Computed values

Q: What does DFT-r2SCAN give for orthorhombic Fe₂CoAl in Immm, orthorhombic?
A: The modulus of rigidity is 94 GPa and the modulus of elasticity in tension is 235 GPa.